Simulation summary

1. Mg3Y3Ir2Au (space group P-62m), (10-10) surface, 6.4 Å film: r²SCAN avg. NN distance r_NN 2.712 Å, separation of the film's two opposite outermost atomic planes 5.129 Å, minimum interatomic distance 2.641 Å